Simulation summary

monoclinic Ge4I3Br5 [Cm]
functional: SCAN0
remark: doubtful: it includes the strain energy of another functional's geometry
formation energy referenced to the P-3m1 phases of GeI2 and GeBr2: -1.702 meV/atom

trigonal Ge2IBr3 [P-3m1]
functional: HSE06 hybrid DFT
remark: doubtful: it includes the strain energy of another functional's geometry
formation energy referenced to the P-3m1 phases of GeI2 and GeBr2: 3.269 meV/atom